{"formula": "ReCeH₉", "sg": "P6₃/mmc", "xc": "HSE06", "calculated band gap [eV]": 0.00}
{"formula": "GaVO₄ (gallium vanadate)", "sg": "Pnc2", "xc": "r2SCAN", "hole mass (along a) [m_e]": 2.7, "hole mass (along c) [m_e]": 3.5, "hole mass (along b) [m_e]": 7.1}